First-principles data

According to DFT (r2SCAN), Ba₂FeO₆Sb (No. 156) has a volume of 13.8 Å³ per atom.
At the DFT (r2SCAN) level, silver yttrium sulfide (AgYS₂) (No. 227) shows a formation energy of -1.52 eV per atom.
According to r²SCAN+U, Cr₂O₃ (chromia) (No. 148) has a net magnetic moment of 1.20 μB per atom.
At the r²SCAN+U+rVV10 level, Rb2LiMnCl6 (I4/mmm) shows a volume of 24.1 Å³ per atom.
At the DFT-PBE level, sodium chromium selenide (Na₂CrSe₂) (No. 36) shows a formation energy of -0.73 eV per atom.
According to DFT (r2SCAN), cerium gallium boride (Ce₃Ga₂B₁₂) (No. 65) has a formation energy of -0.60 eV per atom.
According to hybrid DFT (HSE06), SrIn2P2 (P63/mmc) has a calculated band gap of 0.94 eV.
At the DFT (r2SCAN) level, Ruddlesden–Popper potassium tetrafluoronickelate(II) shows a formation energy of -2.74 eV per atom.
According to DFT (r2SCAN), intermetallic TbPdAu₆ (No. 225) has a density of 16.34 g/cm³, an energy above competing phases of 128 meV/atom and a states at Fermi level of 0.48 per eV per atom.
According to PBEsol+DMFT at 600 K with a fixed double counting, intermetallic WFeAl₄ (No. 22) (double counting: fixed, kelvin: 600) has a magnetic ions' share of the states at the poorer edge of the gap by DMFT, taken as 0 if there is no gap or a wide band sets it of 0.0 %.
According to hybrid DFT (HSE06), thallium ytterbium fluoride (TlYbF₃) (No. 221) has a density of 7.52 g/cm³ and an energy above competing phases of 240 meV/atom.
At the DFT-PBE level, BO₃PSr₃ (No. 194) shows a density of 3.77 g/cm³, an energy above competing phases of -32 meV/atom and a cohesive energy of 5.32 eV/atom.